Simulation summary

crystal & symmetry & theory & volume [Å³ per atom] \\
\hline
hexagonal BiMg$_{3}$O$_{5}$ & P6$_{3}$/mmc & r²SCAN+rVV10 & 12.4 \\
triclinic NbGa$_{3}$B$_{2}$ & P$\bar{1}$ & r²SCAN & 14.4 \\